Calculated properties

According to r²SCAN, tetragonal MnAuHg in P4/nmm has an atomic volume of 18.5 Å³/atom. At the r2SCAN+rVV10 level, monoclinic N₂RaTi in P2₁/c shows a ρ of 6.76 g/cc, an energy relative to the most stable decomposition products of -114 meV per atom and an E<sub>coh</sub> of 5.51 eV atom⁻¹. At the r2SCAN+U level, trigonal LiCa<sub>7</sub>Mn<sub>8</sub>Te<sub>8</sub>O<sub>48</sub> in P312 (remark: the magnetic order is undecided) shows a maximum local moment m<sub>max</sub> of 2.61 μ_B, a J<sub>s</sub> of 0.30 T, a magnitude of the spin polarisation of the Fermi-level density of states of 100 % and a ferromagnetic stabilization energy relative to the lowest competing magnetic order of 5 meV per magnetic atom. According to r²SCAN, tetragonal AgAl<sub>3</sub>As<sub>2</sub>S<sub>2</sub> in P-4m2 has a ρ of 3.78 g/cc and an E<sub>coh</sub> of 3.89 eV atom⁻¹. Experiment gives SiO2 (amorphous) a Young's modulus of 70 GPa (293 K). Experiment gives SiO2 (amorphous, vitreous) a shear modulus of 31 GPa (298 K). According to r²SCAN, pure-silica zeolite RHO (SiO<sub>2</sub>) has a shear modulus G of 15 GPa and an elastic modulus (E) of 41 GPa. At the r²SCAN level, orthorhombic Fe<sub>6</sub>GaAl in Cmmm shows a shear modulus G of 55 GPa and an elastic modulus (E) of 149 GPa. At the r²SCAN level, orthorhombic GdAuO<sub>3</sub> in Pbcm shows a magnetic moment of 0.00 μB/atom. At the r²SCAN level, orthorhombic Mg<sub>3</sub>(SO<sub>4</sub>)<sub>2</sub>(SeO<sub>4</sub>) in Cmcm shows a shear modulus G of 52 GPa and an elastic modulus (E) of 126 GPa.